DFT results

With LDA, we obtain for ordered BaHf<sub>0.5</sub>Ti<sub>0.5</sub>RhSb<sub>2</sub> (C222) a ΔH<sub>f</sub> of -0.7 eV/atom.
Calculations on Ba<sub>2</sub>PdCuSb<sub>2</sub> (P-6m2) with PET-OMAD-S (machine-learned potential) yield a ΔH<sub>f</sub> of -0.8 eV/atom.
With vdW-DF-cx, we obtain for K<sub>3</sub>Cu<sub>2</sub>AgC<sub>6</sub> (C2/m) (remark: doubtful: it includes the strain energy of another functional's geometry) a ΔH<sub>f</sub> of 0.4 eV/atom.
Calculations on ordered Ta<sub>0.5</sub>Nb<sub>0.5</sub>W<sub>0.5</sub>Mo<sub>0.5</sub> (I4/mmm) with LDA (remark: doubtful: it includes the strain energy of another functional's geometry) yield a ΔH<sub>f</sub> of -0.1 eV/atom.
Calculations on GeSnO4 (P21/c) with WC (remark: doubtful: it includes the strain energy of another functional's geometry) yield a ΔH<sub>f</sub> of -1.6 eV/atom.
Calculations on RbKPdBrCl<sub>3</sub> (Pm) with r2SCAN yield a ΔH<sub>f</sub> of -1.6 eV/atom.
With r2SCAN+D3(BJ)-ATM, we obtain for LiVS3 (Cm) a ΔH<sub>f</sub> of -1.0 eV/atom.
Calculations on HfSn<sub>2</sub>S<sub>5</sub>Se (P3m1) with r2SCAN+D3(BJ) yield a ΔH<sub>f</sub> of -1.0 eV/atom.
Calculations on V<sub>2</sub>CuAl (P4/mmm) with HSE06 yield a ΔH<sub>f</sub> of -0.2 eV/atom.
With LDA, we obtain for MoNiCu<sub>2</sub> (P4mm) a ΔH<sub>f</sub> of 0.0 eV/atom.
Calculations on BeAl<sub>2</sub>Te<sub>2</sub>Se<sub>2</sub> (P1) with PET-OMat-S (machine-learned potential) yield a ΔH<sub>f</sub> of -0.6 eV/atom.
With LAK, we obtain for TiW2CN2 (P3m1) (remark: doubtful: it includes the strain energy of another functional's geometry) a ΔH<sub>f</sub> of -0.6 eV/atom.
With r2SCAN, we obtain for CaHfF<sub>6</sub> (Fm-3m) (remark: doubtful: two programs disagree under PBEsol) a ΔH<sub>f</sub> of -4.2 eV/atom.
With TPSS, we obtain for Ca<sub>2</sub>AuIn (P4/mmm) a ΔH<sub>f</sub> of -0.6 eV/atom.
Calculations on ordered Cs<sub>1.5</sub>K<sub>0.5</sub>S (P-4m2) with MS2 (remark: doubtful: it includes the strain energy of another functional's geometry) yield a ΔH<sub>f</sub> of -1.1 eV/atom.
With LDA, we obtain for Mo2TiS3Se3 (P3m1) (remark: doubtful: it includes the strain energy of another functional's geometry) a ΔH<sub>f</sub> of -0.8 eV/atom.
Calculations on Ta3TiRh4 (I4/mmm) with r2SCAN yield a ΔH<sub>f</sub> of -0.5 eV/atom.
With PBEsol, we obtain for Zr<sub>3</sub>RhSi<sub>3</sub>Ge<sub>2</sub> (P-62m) a ΔH<sub>f</sub> of -0.6 eV/atom.
With PET-OMat-S (machine-learned potential), we obtain for Ba<sub>2</sub>GeSe<sub>4</sub> (P2<sub>1</sub>/m) a ΔH<sub>f</sub> of -1.4 eV/atom.
Calculations on Ba2Cd3Ag (R-3m) with PBEsol yield a ΔH<sub>f</sub> of -0.3 eV/atom.
Calculations on K<sub>4</sub>BeBi<sub>2</sub> (R-3m) with PBEsol yield a ΔH<sub>f</sub> of -0.3 eV/atom.
With LDA, we obtain for ordered Mg<sub>0.8</sub>Zn<sub>0.2</sub>S<sub>0.8</sub>Se<sub>0.2</sub> (R3m) a ΔH<sub>f</sub> of -1.4 eV/atom.
Calculations on NaAuC2 (P4/mmm) with PET-OMat-S (machine-learned potential) yield a ΔH<sub>f</sub> of 0.2 eV/atom.
Calculations on Mg<sub>3</sub>Lu (Fm-3m) with PBEsol yield a ΔH<sub>f</sub> of 0.0 eV/atom.